Simulation summary

Task: estimate the r²SCAN+rVV10 result for Ta8W3Re5Se2 (P4mm).
Answer: enthalpy of formation -0.38 eV per atom

Q: What does DFT-r2SCAN give for Ba2Mg2PtZn5 (P4mm)?
A: The mean atomic volume is 23.6 Å³/atom.

Task: estimate the DFT-PBEsol result for rhombohedral Mg2Ni5In3 (R-3m).
Answer: mean atomic volume 14.3 Å³/atom

Task: estimate the DFT-HSE06 result for rhombohedral LaCeTeF4 (R3m).
Answer: enthalpy of formation -3.76 eV per atom

Task: estimate the r²SCANh result for orthorhombic K3O(N3) (Cmmm).
Answer: enthalpy of formation -0.56 eV per atom

Q: What does DFT-r2SCAN give for RbRhIrF6 (Pmmm)?
A: The mean atomic volume is 16.6 Å³/atom.

Task: estimate the DFT-r2SCAN result for cubic MnPt6In (Fm-3m).
Answer: largest atomic magnetic moment 4.19 μB, saturation magnetization 0.00 T, absolute spin polarisation at the Fermi level 0.0 % and energy change from FM to the most stable non-FM ordering -61 meV per magnetic atom

Q: What does DFT-r2SCAN give for hexagonal YNi6Sn2 (P6mm)?
A: The theoretical density is 8.43 g/cm^3, the E_hull (compound itself excluded from the hull) is 46 meV per atom, the cohesive energy per atom is 4.55 eV per atom and the electronic density of states at the Fermi level N(EF) is 0.80 per eV per atom.